Computed values

* the gas-phase dissociative ionization e⁻ + SiF(OMe)2 → Si(OMe)2⁺ + F + 2 e⁻: PBE0-D3(BJ)//ωB97X-D3(BJ) (remark: not checked against measurements) thermochemical threshold energy at 0 K 12.95 eV
* reaction RhF4(g) + e⁻ → RhF3⁺(g) + F⁻(g) + e⁻: PBE0-D3(BJ)//ωB97X-D3(BJ) (remark: not checked against measurements; a ground state's spin is unsure) thermochemical threshold energy at 0 K 11.03 eV